Calculated properties

Task: estimate the harmonic transition-state theory on RPBE//rev-vdW-DF2 result for the reaction Mo(PhEt)2* → Mo(cyclo[C(CHCH3)CHCHCHCHCH])(PhEt)* + H* on Mo(110) precovered with 4.6 H per nm² (1.75 nm² cell, PhEt: ethylbenzene) (remark: any barrier to entering the layer is left out; may be too fast, as any rise to the separated fragments isn't counted).
Answer: log10 of the reactive sticking coefficient at 300 °C, neglecting site blocking by the layer -10.8

Q: What does harmonic transition-state theory on RPBE//rev-vdW-DF2 give for the reaction Ru(dmbd)(CO)3* → Ru(CH3C(CH)C(CH2)CH3)(CO)3* + H* on Ru(0001) precovered with 7.5 H per nm² (1.59 nm² cell, dmbd: 2,3-dimethylbutadiene) (remark: DFT didn't follow the whole path; may be too fast, as any rise to the separated fragments isn't counted)?
A: The log10 of the reactive sticking coefficient at 300 °C, neglecting site blocking by the layer is -6.8.